DFT results

r²SCAN+rVV10 run on OH-terminated α-cristobalite SiO2(101) with 4.9 single Si-OH groups per nm², loss peak (mostly the umbrella of CH3 bonded to Si) in the infrared difference spectrum (after less before, reacting groups only, field normal to the surface, 20 cm-1 line width) of the step O-SiMe3* + BCl3 → O-BCl2* + SiMe3Cl (earlier: SiMe3(NMe2) binds at O-H and loses NMe2 as HNMe2), computational cell 1.6 nm² in area (remark: such values missed their lab check in r2SCAN+rVV10; the product may have lower forms) finished: harmonic frequency = 1275 cm-1
r²SCAN+rVV10 run on bare β-Si3N4(0001), band of the antisymmetric C-H stretch of CH3 bonded to Si (the higher in wavenumber of 2 such; 2 modes per cell) at the reacting site after the step SiMe3(NMe2) → SiMe3* + NMe2*, 1.5 nm² cell (remark: such values missed their lab check in r2SCAN+rVV10; the product may have lower forms) finished: intensity-weighted centroid of the harmonic frequencies = 3196 cm-1, Morse-estimated fundamental ν01 = 3069 cm-1, ν̃_harm with H replaced by ²H = 2362 cm-1
DFT (PBEsol) run on hydroxylated m-HfO2(001) surface at a bridging OH coverage of 7.6 nm⁻², band of the bend of OH bonded to two Hf (the highest in wavenumber of 4 such; 2 modes per cell) at the reacting site after the step O-H* + O-HfCl3* → (O)2HfCl2* + HCl (earlier: HfCl4 binds at O-H and loses Cl as HCl; one surface proton had also moved), computational cell 1.1 nm² in area (remark: such values missed their lab check in r2SCAN+rVV10; the product may have lower forms) finished: intensity-weighted centroid of the harmonic frequencies = 1174 cm-1
PBEsol at r²SCAN's lattice run on hexagonal La2O3 (P-3m1), H in an interstitial position next to Y on the La site (H_{i}–Y_{La}), charge -1, Cs symmetry, local vibrational mode: the highest of 4 finished: harmonic wavenumber for a supercell of 70 lattice sites with single-k-point sampling = 970 cm-1
PBEsol at r²SCAN's lattice run on diamond cubic Si (Fd-3m), S on Si's site next to interstitial N, charge 0, Cs symmetry, local vibrational mode: the 2nd highest of 3 (remark: may depend on the cell's size and k-points) finished: harmonic vibrational frequency = 666 cm-1
rev-vdW-DF2 run on clean a-InGaZnO4, band of the Al-C stretch of CH3 bonded to Al (one mode per cell) at the reacting site before the step AlMe2* → AlMe* + Me* (earlier: AlMe3 monomer dissociates at its bond to Me), computational cell 1.2 nm² in area (remark: such values missed their lab check in r2SCAN+rVV10; one small patch, and a learned potential made the glass) finished: harmonic frequency = 546 cm-1
rev-vdW-DF2 run on bare Ru(0001), band of the symmetric W-F stretch of F bonded to Ru and W (one mode per cell) at the reacting site before the step WF5* → WF4* + F* (earlier: WF6 dissociates at its bond to F), 1.0 nm² cell (remark: such values missed their lab check in r2SCAN+rVV10) finished: harmonic frequency = 511 cm-1
r²SCAN+rVV10 run on bare Mo(110) surface, band of the skeletal bend at CH bonded to two C and three Mo (the 5th highest in wavenumber of 5 such; one mode per cell) at the reacting site after the step Pt(MeCp)Me3 → Pt(MeCp)Me2* + Me*, computational cell 1.1 nm² in area (remark: such values missed their lab check in r2SCAN+rVV10; other bonds also changed, which the equation doesn't show; the product may have lower forms) finished: harmonic frequency = 311 cm-1, ν̃_harm with H replaced by ²H = 285 cm-1
DFT (PBEsol) run on hydroxylated α-Al2O3(1-102), with 4.1 terminal OH and 4.1 bridging OH per nm², band of the bend of OH bonded to three Al (the 3rd highest in wavenumber of 4 such; one mode per cell) at the reacting site after the step O-H* + SiMe3(NMe2) → O-SiMe3* + HNMe2, 1.2 nm² cell (remark: such values missed their lab check in r2SCAN+rVV10; the product may have lower forms) finished: harmonic frequency = 1161 cm-1
PBEsol at r²SCAN's lattice run on zinc-blende InP (F-43m), Sn on In's site next to interstitial H, charge 0, C3v symmetry, local vibrational mode: the 2nd highest of 4, a bend or wag of H across its bond to P, 2-fold degenerate finished: harmonic wavenumber for a supercell of 64 lattice sites with single-k-point sampling = 712 cm-1
HSE06 at r²SCAN's lattice run on wurtzite GaN, Ga monovacancy next to S on the N site (V_{Ga}–S_{N}), charge -1, C1 but nearly Cs symmetry, local vibrational mode: the 2nd highest of 4, in a phonon gap (remark: its lab check passed, but had no case like this) finished: harmonic vibrational frequency = 389 cm-1